We ran hybrid DFT (HSE06) on the CoPt (101) surface (space group P4/nmm, #129) (10.0 Å thin film) and found that its calculated band gap is 0.00 eV. Experiment gives bulk CoPt (phase not stated) a band gap of 0 eV (metallic, no gap).